Task: estimate the r²SCAN+rVV10 on rescaled r²SCAN geometries result for B trapped at a vacancy of Mo in Mo2C [Pbcn] (remark: not checked against measurements).
Answer: common logarithm of the vacancy content per matrix atom that puts half of the B in B–vacancy complexes at 100 °C -13.1, common logarithm of the vacancy content per matrix atom that puts half of the B in B–vacancy complexes at 400 °C -7.6 and common logarithm of the vacancy content per matrix atom that puts half of the B in B–vacancy complexes at 800 °C -5.1

Q: What does PBEsol on rescaled r²SCAN geometries give for one B atom captured by the Si monovacancy in CoSi2 [Fm-3m] (remark: not checked against measurements; the lowest interstitial has a host atom off its site, which may take a high barrier to reach; in the undisturbed crystal it would dissolve less, bind to vacancies much more strongly and perhaps move faster)?
A: The common logarithm of the vacancy content per matrix atom that puts half of the B in B–vacancy complexes at 100 °C is -18.4, the common logarithm of the vacancy content per matrix atom that puts half of the B in B–vacancy complexes at 400 °C is -10.3 and the common logarithm of the vacancy content per matrix atom that puts half of the B in B–vacancy complexes at 800 °C is -6.5.

Q: What does RPBE on rescaled r²SCAN geometries give for one B atom captured by the Si monovacancy in MoSi2 [I4/mmm] (remark: not checked against measurements)?
A: The common logarithm of the vacancy content per matrix atom that puts half of the B in B–vacancy complexes at 100 °C is -36.7, the common logarithm of the vacancy content per matrix atom that puts half of the B in B–vacancy complexes at 400 °C is -20.8 and the common logarithm of the vacancy content per matrix atom that puts half of the B in B–vacancy complexes at 800 °C is -13.5.